DFT results

| crystal | symmetry | case | functional | remark | result |
|---|---|---|---|---|---|
| Co_6 cluster on β-Si$_{3}$N$_{4}$(10-10) with 4.5 NH$_{2}$ and 4.5 NH groups per nm² | - | best structure from the search, no reaction with the substrate | HSE06+D3(BJ)//r2SCAN+rVV10 | the same calculation in r2SCAN+rVV10 missed its lab check; an atom lies within the surface | binding energy per atom against free atoms (positive if bound) 2.06 eV; energy to split into adsorbed clusters of 4 and 2 atoms 1.38 eV |
| baddeleyite-type HfO$_{2}$ | - | pair made of an yttrium substitutional on hafnium and a carbon substitutional on oxygen, lowest-energy structure taken separately for each charge | HSE06 hybrid DFT | not checked against measurements | lowest principal value of the elastic dipole (positive if it expands the crystal) (charge +3, Fermi level at the valence band top) 4.2 eV; middle principal value of the elastic dipole (positive if it expands the crystal) (charge +3, Fermi level at the valence band top) 15.5 eV; highest principal value of the elastic dipole (positive if it expands the crystal) (charge +3, Fermi level at the valence band top) 21.4 eV |
| the aqueous cleavage of the Si-N bond of Si(OH)F2-NHSiH3 (a cluster model of silicon nitride) by H2F3⁻ | - | 3 further explicit waters, etchant at 1 mol/L, associative path | B3LYP-D4/C-PCM | this method missed its lab check; ωB97M-V's Si-N barriers are far below those from measured etch rates | Gibbs energy rise at 25 °C (between the two points that set ωB97M-V's barrier) 32.8 kJ/mol |
| rutile SnO$_{2}$ | - | interstitial argon, in the most stable geometry along its diffusion pathway | DFT (PBEsol) | not checked against measurements | lowest principal value of the elastic dipole (positive if it expands the crystal) (charge 0) 10.4 eV; middle principal value of the elastic dipole (positive if it expands the crystal) (charge 0) 16.3 eV; highest principal value of the elastic dipole (positive if it expands the crystal) (charge 0) 16.3 eV |
| AbA-BcB-CbC-BaB-stacked 4-layer MoS$_{2}$ | - | site letters run upward through the stack, cations lowercase and anions uppercase | rev-vdW-DF2 | not checked against measurements; this method probably binds layers somewhat too strongly | interlayer binding energy (per interface) 22.69 meV/Å² |
| SiO$_{2}$/Si$_{3}$N$_{4}$ interface | - | added Si atom (bonded to 1 H at 1.45 Å, 2 N at 1.71 Å and 1 Si at 2.29 Å; 5.8 Å into the amorphous Si3N4 from the interface) at interstitial Si (charge -2; 5.8 Å into the amorphous Si3N4 from the interface) in a stack | HSE06 hybrid DFT | one small model of the interface; includes a wider rearrangement of the stack; a bond of the stack has broken | intrinsic-atomic-orbital (IAO) charge of Si (ground state) 0.87 e |
| Al substituting for Si at the Σ9 (221)[1-10] symmetric tilt grain boundary of fluorite CoSi$_{2}$ | - | number of solute atoms per unit GB area = 2.36 nm⁻² | PBEsol + Landauer transport | the same calculation in r2SCAN missed its lab check on pure metals' clean boundaries; may not be converged | specific resistance added to the clean boundary's -0.21 fΩ m²; specific resistance 1.68 fΩ m²; mean electron reflection probability 58.0 %; Landauer conductance per area 0.3443 ×10¹⁵ S/m² |
| SiO$_{2}$ (amorphous, surface OH: 4.1 nm⁻²) | - | band of the O-H stretch of weakly hydrogen-bonded OH bonded to Si (one mode per cell) at the reacting site before the step O-H* + O-Ru(EtCp)* → (O)2Ru* + EtCpH (earlier: Ru(EtCp)(dmpd) binds at O-H and loses dmpd as Hdmpd; dmpd = 2,4-dimethylpentadienyl), 1.5 nm² supercell | r2SCAN+rVV10 | not checked against measurements; one small patch, and a learned potential made the glass | infrared intensity (per cell, field normal to the surface) 1.1 km/mol |
| wurtzite AlN | - | pair made of the aluminum vacancy and a beryllium substitutional on aluminum, charge -1, spin 3/2, about Cs symmetry, nucleus: Al with 4 N at 1.87 to 1.91 Å, 1.87 Å from the atom with the most spin, mean of 2 alike | DD-PBE0 on HSE06 geometries | a state with opposed spins is lower; the ground state is unsure; the sign means little, as η is near 1 | quadrupole coupling eQVzz/h of ²⁷Al 4.67 MHz |
| Ge(111) covered by 1 ML H (one per top Ge atom) | - | etch step (*Ge)2GeI2 → the surface without it + GeI2(g) (GeI2 leaving; once the site has reacted with 1 HI), surface unit cell of 1.25 nm² | transition-state theory on r2SCAN+rVV10 | this method missed its lab check on barriers; the products lie above the transition state; the saddle may be that of another motion | log10 of the rate constant of crossing the barrier in s⁻¹ (25 °C) -10.9; log10 of the rate constant of crossing the barrier in s⁻¹ (250 °C) -0.2; log10 of the rate constant of crossing the barrier in s⁻¹ (600 °C) 5.5 |
| antipolar o-HfO$_{2}$ (Pbca) with 12.5% Y cation substitution compensated by 3.12% vacancies on the O sublattice | - | Hf$_{28}$Y$_{4}$O$_{62}$ SQS supercell, one configuration, matched to the polar phase's (111) plane at -2% biaxial strain, own lowest-energy orientation | r2SCAN meta-GGA | not checked against measurements | energy relative to the polar Pca21 film 4.1 meV per formula unit |
| F-terminated α-Al$_{2}$O$_{3}$(0001) (10.2 F/nm²) | - | ligand transfer F* + SiBr4 → Br* + SiFBr3, which hands Br to a top Al atom (originally bonded to 2 O and 2 F), surface unit cell of 1.37 nm² | r2SCAN+rVV10 | this method missed its lab check on barriers; the starting site has a lower form | activation barrier (from the adsorbed state) 0.55 eV; transition-state energy (relative to the separated reactants) 0.14 eV; reverse barrier (from the adsorbed products) 1.04 eV; overall barrier (largest rise from any state to a later one, desorption included) 0.55 eV |
| Os monomer on Al(111) | - | - | DFT (PBEsol) | the same calculation in r2SCAN+rVV10 missed its lab check on metal adatoms; it's partly embedded in the top layer | adsorption energy from the free atom (negative if bound) -7.083 eV |
| Sc-doped InP (F-43m, 3.1×10²⁰ cm⁻³, 1.56% of In sites substituted) | - | ordered neutral dopants, r2SCAN+rVV10 lattice parameters of the pristine host, spin-orbit coupling neglected | TASK on r2SCAN geometries | not checked against measurements | theoretical band gap of the undoped host 1.814 eV; theoretical gap between the doped cell's filled and empty bands (at the sampled k-points) 1.875 eV |
| reaction MoH2Cp2* → MoHCp2* + H* on Mo(110) precovered with 4.6 NH per nm² | - | 1.75 nm² surface supercell | harmonic transition-state theory on rev-vdW-DF2 | this method missed its lab check on clean surfaces' barriers; an adsorbate's ring lies on the surface, and has nearly left its metal; may be too fast, as any rise to the separated fragments isn't counted | log10 of the forward rate constant in s⁻¹ (200 °C) 12.2; log10 of the forward rate constant in s⁻¹ (300 °C) 12.4; log10 of the forward rate constant in s⁻¹ (400 °C) 12.5 |
| hexagonal NbSi$_{2}$ | P6$_{2}$22, #180 | freestanding 0.43-nm-thick (10-11)-oriented thin film, 11 atomic planes, both surfaces truncated at the Si plane 0.67 Å above the next Si plane, current in the [1-210] direction at 300 K | RPBE on rescaled r2SCAN geometries | not checked against measurements; the relaxation wasn't fully converged; functionals differ widely on its moments; very sensitive to the Fermi level | ballistic conductance per width 1.42 G₀/nm; ballistic conductance per cross-sectional area 0.255 ×10¹⁵ S/m²; ratio to the bulk's ballistic conductance per area 0.719; ratio to the bulk's conductivity (at the same constant relaxation time) 0.417; share of the ballistic conductance in the majority spin channel 38 % |
| the gas-phase oxidative addition Ir(Me-amd)(CO)2 + CH4 → IrH(Me-amd)(CH3)(CO)2 | - | Me-amd: N,N'-dimethylacetamidinate | transition-state theory with Eckart tunneling on PW6B95-D3(BJ)//ωB97X-D3(BJ) | the same calculation in ωB97M-V missed its lab check on rates; may be far slower at low pressure | log10 of the rate constant in cm³ molecule⁻¹ s⁻¹ (100 °C, high-pressure limit) -35.4; log10 of the rate constant in cm³ molecule⁻¹ s⁻¹ (200 °C, high-pressure limit) -30.6; log10 of the rate constant in cm³ molecule⁻¹ s⁻¹ (300 °C, high-pressure limit) -27.5; log10 of the rate constant in cm³ molecule⁻¹ s⁻¹ (400 °C, high-pressure limit) -25.2 |
| SiGe (F-43m) at 6.25% Be occupancy of the Si site (1.5×10²¹ Be atoms per cm³) | - | long-range-ordered alloy, regularly spaced neutral dopants, constrained to the pristine r2SCAN cell, no SO coupling | r2SCAN meta-GGA | the same calculation in HSE06 missed its lab check | optical effective mass of the holes 0.394 m_e; unscreened plasma energy 3.20 eV |
| diamond(111):H with one H bonded to every top-layer C | - | Zn atom (in C2H5Zn; bonded to C, and to C of the surface) of the adsorbed product of the step C-H* + ZnEt2 → C-ZnEt* + C2H6, adsorption density 1.14 nm⁻² | r2SCAN on r2SCAN+rVV10 geometries | the product may have lower forms | Bader charge of Zn (ground state) 0.74 e; Bader charge of Zn (with the core hole, counting its charge) 1.22 e; adsorbate's gain of Bader electrons with the core hole (which overstates the charge transfer) 0.32 |
| a-InGaZnO (In:Ga:Zn = 2:3:1) | - | O atom (bonded to 1 In and 2 Ga at 1.82 to 2.12 Å), quenched structure 5, no defects | r2SCAN with semicore states | such values missed their lab check; a learned potential made the glass | quadrupole coupling C_Q of ¹⁷O 5.29 MHz |
| wurtzite ZnO | P63mc | Mn on Zn's site, charge +1, 4 unpaired electrons, no free-carrier scattering, 1e20 defects/cm³, averaged over directions | HSE06 (partly with r2SCAN force constants) + T-matrix and Boltzmann transport | the same calculation in r2SCAN missed its lab check on dopants that give free carriers; the defect's scattering is probably a little low; leaves out scattering by the defect's spin or reorientation; from a small supercell, whose images affect the defect strongly | lattice thermal conductivity at 300 K (with only the defect's force-constant change) 37.9 W/(m K) |
| perovskite-phase SrHfO$_{3}$ with Sn occupying 2 of the Hf sites in 8 formula units | - | P21/m, one SQS, σ$_{ij}$ = 0 | HSE06 on r2SCAN+rVV10 geometries | not checked against measurements | theoretical band gap 5.46 eV |
| amorphous In-Zn oxide (In:Zn = 5:1) | - | O atom (of a hydroxyl; neighbours In at 2.26 Å (which has 6 O), In at 2.32 Å (5 O), In at 2.41 Å (6 O); H at 0.990 Å; 0.99 Å from the defect) at interstitial H (charge +1; as a hydroxyl; nearest metals In at 2.6 Å, In at 2.7 Å, In at 2.9 Å, In at 3.0 Å and In at 3.2 Å) | r2SCAN with half a core hole | such values missed their lab check; a learned potential made the glass | shift of the onset of the O K-edge absorption (relative to the same atom without the defect) 2.06 eV; shift of the centroid of the O K-edge absorption (relative to the same atom without the defect) 1.46 eV |
| H interstitial defect near the Al$_{2}$SiO$_{5}$–GaN(0001) interface | - | interface 2: Al$_{2}$SiO$_{5}$ on the (000-1) N-terminated face of GaN, site 0.3 Å into the GaN, bonded to 1 N at q = +1, to 1 Si at q = -1 | HSE06 hybrid DFT | one site in one model; one charge is only metastable; the H stays a proton, with its electrons on the stack's own atoms; this method missed its lab check | transition level above valence band of GaN (+1/0) 3.78 eV; transition level below conduction band of GaN (+1/0) -0.57 eV; transition level above valence band of amorphous Al2SiO5 (+1/0) 4.73 eV; transition level below conduction band of amorphous Al2SiO5 (+1/0) 0.99 eV |